First-principles data

* In₅PdLa (P4/mmm): r²SCAN magnetic moment 0.00 μ_B/atom